Crystal & Space group & Case & Method & Remark & Defect formation energy [eV] \\
\hline
Ni14GaAl & P4/mmm & neutral Al-on-Ni antisite (site 3 of 5), 32-atom cell, from the pure elements & GGA-PBEsol & - & -0.68 \\
ScInN2 & P1 & neutral Sc interstitial, 24-atom cell, from the pure elements & TPSS & doubtful: it includes the strain energy of another functional's geometry & 1.43 \\
In$_{3}$PSb$_{2}$ & P3m1 & neutral In monovacancy (VIn) (site 5 of 6), pure-element reservoirs, 36-atom supercell & MS0 & doubtful: it includes the strain energy of another functional's geometry & 2.65 \\
MoS$_{6}$WZr & - & neutral Mo-on-S antisite defect (MoS) (next to 2 Mo and 1 W) in a sheet, pure-element reservoirs, 27-atom supercell & r²SCAN & - & 3.59 \\
Al$_{2}$As$_{6}$BGa$_{3}$ & P3m1 & neutral Ga-on-As antisite defect (GaAs) (site 5 of 6), pure-element reservoirs, 48-atom supercell & vdW-DF2 & doubtful & 1.07 \\
Ga$_{8}$RuZr$_{2}$ & P4/mmm & neutral Ru monovacancy (VRu), pure-element reservoirs, 44-atom supercell & PET-MAD-S 1.6 (machine-learned potential) & - & 1.26 \\
Hf$_{3}$N$_{8}$NbZr$_{3}$ & R-3m & neutral Hf self-interstitial (Hf$_{\mathrm{i}}$), pure-element reservoirs, 30-atom supercell & BLYP & doubtful: it includes the strain energy of another functional's geometry & -2.32 \\
PbSnSTe & P-1 & neutral S-on-Sn antisite, 32-atom cell, from the pure elements & LDA & doubtful: it includes the strain energy of another functional's geometry & 1.32 \\